First-principles data

With r²SCAN+rVV10, we obtain for Sn at the Bi position in FeBi2HfO6 (P21/c) (1 out of 8) a computed largest energy gap near the Fermi level of 1.409 eV and a computed E_gap (HOMO-LUMO) of 0.000 eV.